First-principles data

RPBE//r2SCAN+rVV10 gives the reaction GaCl* + F* + HCl(g) → GaCl2* + HF(g) at a top Ga atom (originally bonded to 3 F and 2 O) on fluorinated β-Ga₂O₃ (010) surface with an F coverage of 11.6 nm⁻² (1.37 nm² cell) (remark: not checked against measurements; a state may be metastable; the surface is metastable, as it has a lower form) a reaction energy of the ligand's uptake of 0.09 eV.

ωB97M(2)//PBE0-D3(BJ) gives the gas-phase reaction Ir(EtCp)(CO)2 → Ir(CO)2 + EtCp (remark: not checked against measurements; far from the other functionals; spin-orbit coupling is treated only roughly) a reaction enthalpy at 298 K of 429.9 kJ/mol.

DFT-PBEsol gives Ca-substituted polar orthorhombic Hf₀.₅Zr₀.₅O₂ with Ca on 3.12% of cation sites, having compensating vacancies on 1.56% and uncompensated vacancies on 3.12% of its O sites (stress-free, one quasi-random Zr16Hf15CaO61 cell, single domain, axis 1 the long one and 3 along the polarization as counted from fluorite) (remark: not checked against measurements) an elastic constant C11 of 363 GPa, an elastic constant C22 of 370 GPa, an elastic constant C33 of 363 GPa, an elastic constant C23 of 126 GPa, an elastic constant C13 of 118 GPa and an elastic constant C12 of 146 GPa.

rev-vdW-DF2 gives CHCHCCCHC* on Ir(211) a net Bader charge on the adsorbate of -0.85 e, a work function change on adsorption (one adsorbate per 1.09 nm²) of -0.68 eV and a highest harmonic wavenumber of the adsorbate of 3025 cm-1.

r2SCAN + Landauer transport predicts that substitutional Zn on Ti sites at the (011) twin boundary in C54 TiSi₂ (3.53 solute atoms per nm², with a the shortest axis and c the longest) (remark: this method missed its lab check on pure metals' clean boundaries; may not be converged) has a specific resistance added to the clean boundary's of 2.1 fΩ m², a specific resistance of 2.92 fΩ m², a mean electron reflection probability of 64.1 % and a Landauer conductance per area of 0.2193 ×10¹⁵ S/m².

harmonic transition-state theory on r2SCAN+rVV10//rev-vdW-DF2 predicts that the reaction Ru(EtCp)(dmpd)* → Ru(cyclo[C(CHCH3)CHCHCHCH])(dmpd)* + H* on Ru(0001) (dmpd: 2,4-dimethylpentadienyl) (remark: the same calculation in rev-vdW-DF2 missed its lab check on barriers) has a log10 of the backward rate constant in s⁻¹ (300 °C, per site at unit coverages) of -16.2 and a log10 of the reaction probability per collision from the gas (300 °C) of 0.0.

HSE06 ΔSCF on r2SCAN geometries gives an In atom (neighbours O at 2.13, 2.18, 2.24, 2.27 and 2.27 Å; H at 1.84 Å; nearest metal Zn at 2.85 Å; 1.84 Å from the defect) at interstitial H (charge -1; as H on metal; nearest metals In at 1.8 Å, Zn at 2.2 Å, Zn at 2.5 Å, Zn at 3.2 Å and In at 3.3 Å) in In-Ga-Zn oxide (amorphous, 5:1:6 metal atomic ratio) (remark: not checked against measurements; a learned potential made the glass; usually not the lowest form at this charge; without the cell's charged background, about 0.2 eV higher per unit of positive charge) a core-level In 3d binding-energy shift (relative to its element's mean in the defect-free film) of -0.60 eV.

r2SCAN+rVV10 gives a free-standing HfO₂ slab (parent phase: monoclinic P21/c, orientation: (111), cation layers: 4) (bare) (remark: not checked against measurements) an effective coordination number in cation layer 1 (counted from the surface, mean of both faces) of 5.6 and an effective coordination number in cation layer 2 (counted from the surface, mean of both faces) of 6.7.